First-principles data

CrAuO2 (C2/m, #12)
functional: SevenNet-0 (machine-learned potential)
remark: doubtful
V/N: 12.7 Å3/atom

ZnPtGe2 (P-3m1, #164)
functional: DFT-LDA
formation energy per atom: -0.21 eV atom⁻¹

Mo2S3Se, two-dimensional crystal
functional: vdW-DF-cx
calculated E_gap: 1.71 eV

Mo4Ti8CN3 (P-3m1, #164), P = 12 GPa
functional: DFT (r2SCAN)
lattice parameter a: 2.872 angstrom
c: 27.94 angstrom
D_calc: 6.830 g cm⁻³
average nearest-neighbor distance: 2.244 angstrom
minimum distance from Mo to its nearest neighbors: 2.814 angstrom
d_max from Mo to its first coordination shell: 2.872 angstrom